DFT results

baddeleyite-type HfO2, complex formed by a substitutional Si impurity at the Hf site and a F interstitial, charge -1, C1 symmetry, local vibrational mode: the highest of 4, shared by the defect's Si and F by r²SCAN => mode kinetic energy fraction on the defect Si 0.46, mode kinetic energy fraction on the defect F 0.37, modal KE fraction (O neighbour, 1.60 Å from defect Si) 0.13
alpha-quartz SiO2, complex formed by a substitutional C impurity at the Si site and a K interstitial, charge 0, C1 symmetry, local vibrational mode: the 3rd highest of 3, in a phonon gap by r²SCAN (remark: may lie within the host's longitudinal optical band) => modal KE fraction (O neighbour, 1.39 Å from defect C) 0.31, fraction of the mode's kinetic energy on a nearby Si atom (larger contribution of 2 such atoms) 0.25, modal KE fraction (O neighbour, 1.38 Å from defect C) 0.14, mode kinetic energy fraction on the defect C 0.14, modal KE fraction (nearby Si, lower value of 2) 0.06, modal KE fraction (O neighbour, 1.32 Å from defect C) 0.03